Calculated properties

DFT (PBEsol) gives LuCo$_2$Ge$_2$ (I4/mmm) (-3% uniaxial strain along [001]) (remark: without LO-TO splitting) a top zone-centre optical mode of 320 cm^-1.
PET-OMat-S (machine-learned potential) gives In$_2$PdNi (P4/mmm) (+2.25% shear strain between [001] and [100]) (remark: without LO-TO splitting) a top zone-centre optical mode of 181 cm^-1.